DFT results

When the surface reaction CH3OH_ads → CH3_ads + OH_ads on Mo(110) with a F precoverage of 10.7 × 10¹⁴ atoms/cm² (slab cell with a surface area of 1.12 nm²) is calculated with rev-vdW-DF2 (remark: this method missed its lab check on clean surfaces' barriers; the layer has a lower arrangement that the search missed; counts from the reactant's rearranged layer; the top may be too high, as its layer is in a higher form than the reactant's), the reverse barrier height, Eb,rev, from products at infinite separation on the surface is 2.61 eV and the ΔEa,app (covered − clean), with gas-phase reference states is 0.03 eV.